Calculated properties

Task: estimate the DFT (r2SCAN) result for an O vacancy holding one H (charge 0; as H on metal; the missing O was bonded to 3 Ga; nearest metals Ga at 1.8 Å, Ga at 1.8 Å, Ga at 2.4 Å, Ga at 3.4 Å and Ga at 3.5 Å) in a-In-Ga-O (cation ratio In:Ga = 1:5) (remark: not checked against measurements; a learned potential made the glass; this form is never the stable one in HSE06).
Answer: root-mean-square width of the entire electron spin resonance spectrum arising from indium, gallium and hydrogen hyperfine interactions 185.9 mT, rms width of the whole ESR spectrum from In, Ga and H hyperfine coupling with the dominant nucleus omitted 44.0 mT and fractional spin participation ratio in a supercell of approximately 180 atoms 0.046

Task: estimate the r2SCAN+rVV10 result for Pd_6 supported on hydroxylated α-Al2O3 (0001) with 15.3 bridging OH/nm² (no reaction with the surface) (remark: this method missed its lab check; may include a change of the surface itself; the flat form may be barely stable, or a saddle; the flat form isn't level).
Answer: energy of the heaped or upright form less the flat-lying form -1.83 eV

Q: What does scalar-relativistic MP2 give for an isolated pair of neutral Zn and Zr atoms (lowest electronic state found, relative to the separate atoms) (remark: not checked against measurements; less sure, as one determinant describes the pair poorly)?
A: The interatomic potential energy U(r) at r = 1.8 Å is 5.430 eV and the interatomic potential energy U(r) at r = 2 Å is 2.393 eV.

Task: estimate the RPBE-D3//r2SCAN+rVV10 result for AlCl3 on an initially clean (100) surface of NiO (coverage 0.73 × 10¹⁴ cm⁻², molecular state) (remark: not checked against measurements; no Hubbard U).
Answer: E(adsorbate/surface) − E(surface) − ½E(Al2Cl6) -2.01 eV

Task: estimate the DFT (r2SCAN) result for Cu on Ge's site in diamond-cubic Ge (Fd-3m) (charge -3) (remark: sensitive to a small gap between the defect's levels).
Answer: isotropic on-site force constant of Cu 9.7 eV/Å²

Task: estimate the PBEsol (partly with r2SCAN force constants) + T-matrix and Boltzmann transport result for a mercury-for-gallium substitution in α-GaN (direction-averaged, q = -1, n_def = 1e20 cm⁻³, carrier-phonon scattering not included) (remark: the same calculation in r2SCAN missed its lab check on dopants that give free carriers; the defect's scattering is probably a little low; from a small supercell, whose images affect the defect strongly).
Answer: lattice thermal conductivity at 300 K with defect scattering from force-constant changes only 130 W/m·K

Task: estimate the DFT (r2SCAN) result for an O vacancy holding one H (charge -1; with two electrons trapped on metals) in amorphous oxide with a metal composition of In:Ga:Zn = 1:1:4 (remark: not checked against measurements; a learned potential made the glass; without the cell's charged background, about 0.2 eV higher per unit of positive charge; with the core hole its sign may differ; most sites may ionize in a larger cell; some sites include a lasting rearrangement of the glass; most sites are probably less stable than at charge +1).
Answer: average over 12 defect sites of the mean initial-state O 1s core-level binding-energy shift of O atoms within 4 Å of the defect, relative to the same atoms without the defect -0.05 eV, lowest of 12 per-site averages of the initial-state O 1s XPS binding energy shift for oxygen within 4 Å of the defect, with respect to the same atoms in its absence -0.18 eV and ΔBE(O 1s) (initial state, with defect minus without for the same atoms, mean over O at r ≤ 4 Å from the defect, max over 12 sites) 0.13 eV

Task: estimate the HSE06 ΔSCF on r2SCAN geometries result for a carbon-for-arsenic substitution in zinc blende AsGa (charge -1, atom: Ga with 1 C at 2.05 Å and 3 As at 2.52 Å, 2.0 Å from the defect) (remark: such values missed their lab check, which had only other elements; one k-point can split like atoms by about 0.3 eV).
Answer: Ga 2p core-electron binding energy shift (ΔCEBE) relative to the pristine lattice -0.32 eV

Task: estimate the ωB97M-V/C-PCM//B3LYP-D4 result for neutral hydrolysis of the Si–O bond in Si(OH)3-OPO(OH)2 (a cluster model of phosphosilicate glass) in aqueous solution (in neat water with 3 additional explicit waters, associative route) (remark: this method missed its lab check).
Answer: effective activation Gibbs energy at 25 °C (maximum rise above the lowest preceding minimum, reactants included) 50.6 kJ mol⁻¹ and log10 of the per-bond transition state theory rate in s⁻¹ at 25 °C in pure H2O 3.9

Q: What does r2SCAN+rVV10 give for the reaction Al-O + H2O → Al-OH + H-O of one molecule with one Al-O bond in non-crystalline MgAl2O4 (for one 1.84 Å Al–O bond chosen for a low-energy transition state, attacked Al bonded to 5 O, leaving O bonded to 2 Al and 1 Mg at 94° and 141° to that bond) (remark: a learned potential made the glass; leaves out any barrier to the bond's final parting)?
A: The calculated zone-center band gap of the transition-state supercell is 4.06 eV.

Q: What does r2SCAN + transition-state theory with a kT/h prefactor give for N-vacancy defect near the interface between Al2O3 and GaN(0001) (6.2 Å into the GaN from interface 2, the N face, (000-1), of GaN against Al2O3, total charge +1, reaction: the N vacancy + H2 → 2 H on its cations) (remark: one path at one site in one model; not checked against measurements)?
A: The log10 of the ZPE-corrected reverse rate constant in s⁻¹ at 125 °C is -12.6 and the log10 of the ZPE-corrected reverse rate constant in s⁻¹ at 400 °C is -1.9.

Q: What does r2SCAN+rVV10 give for the reaction [C8H17S]* + MoCl5 → Cl* + [C8H17S]MoCl4* at a full inhibitor layer of 1-octanethiol (bound by OctSH → C8H17S* + ½ H2; 5.9 per nm²), less one molecule per cell, on bare Mo(110) (1.54 nm² cell) (remark: not checked against measurements; the reference layer relaxed to a lower form)?
A: The final-state energy with products adsorbed, relative to reactants at infinite separation is -3.93 eV and the overall reaction energy, separated reactants to separated products is 1.27 eV.